First-principles data

- Sr7Ca5 in Cmmm: r2SCAN average volume per atom 50 Å³ per atom
- LaAgGa5 in P4/mmm, no. 123: r2SCAN distance between the nearest silver and gallium atoms 2.67 Å, nearest-neighbour spacing d(Ga–Ga) 2.81 Å, distance between the nearest lanthanum and gallium atoms 3.10 Å
- Ca2CoIr in R3m, no. 160: r2SCAN+rVV10 average Bader volume of Ca 24.7 Å3, average Bader volume of Co 20.2 Å3, average Bader volume of Ir 36.2 Å3
- KYBeF6 in P2_1/m, no. 11: r2SCAN elastic stiffness constant C11 77.3 GPa, elastic stiffness constant C12 48.2 GPa, elastic stiffness constant C13 24.8 GPa, elastic stiffness constant C22 124 GPa, elastic stiffness constant C23 46.6 GPa, elastic stiffness constant C33 71.5 GPa
- SrMg2Si2 in P2_1/m, no. 11: r2SCAN interband part of Im ε(ω) at a photon energy of 3 eV 24, interband part of Im ε(ω) at a photon energy of 5 eV 5.7
- CsFeCr2O8 in P-3, no. 147: r2SCAN+U electron density-of-states effective mass 6.2 mₑ, conduction band effective density of states Nc at 300 K 3.9e+20 cm^-3, spacing of the two lowest conduction bands in the spin channel of the CBM 0.11 eV, hole effective mass mp* 6.4 mₑ, hole DOS effective mass 7.0 mₑ, effective DOS Nv (T = 300 K) 4.7e+20 cm^-3
- Ca3MgRh8 in R3m, no. 160: r2SCAN CIE 1976 lightness 86, CIE 1976 a* coordinate 3, b* 5, C* (CIELAB color) 5
- Y2Pd3GaGe4 in P-4m2, no. 115: r2SCAN ρλ along the worst axis 54.2 ×10⁻¹⁶ Ω m²
- MgIrSi in Pnma, no. 62: r2SCAN Ir 5d electron count per atom (filled states) 8.3, centre of gravity of the occupied Ir 5d states with respect to the Fermi energy -3.50 eV, Si 3p electron count per atom (filled states) 3.2, centre of gravity of the occupied Si 3p states with respect to the Fermi energy -4.34 eV
- Y6BiSe3S2 in C2/m, no. 12: r2SCAN Y 4d electron count per atom (filled states) 2.1, Bi 6s electron count per atom (filled states) 1.5, centre of gravity of the occupied Bi 6s states with respect to the Fermi energy -11.75 eV, Bi 6p electron count per atom (filled states) 3.8, centre of gravity of the occupied Bi 6p states with respect to the Fermi energy -3.01 eV, Se 4p electron count per atom (filled states) 4.7
- Na2HgSe2 in I4/mmm, no. 139: r2SCAN+rVV10 shifted to the HSE06 gap theoretical absorption onset relative to the band gap 0.56 eV, direct-transition absorption onset at α = 10 × 10⁴ cm⁻¹ 3.90 eV, α_direct at λ = 589 nm 0.00 per μm, limiting efficiency of a 0.5-micrometre-thick solar cell based on the direct absorption spectrum 9.5 %
- LaFeSi2 in Cmcm: r2SCAN (remark: With all its spins parallel, the crystal lies 22 meV per spin above this order in r2SCAN, which is far less than in the model. So its spins don't follow the model, and none of these values can be relied on) Curie–Weiss temperature -669 K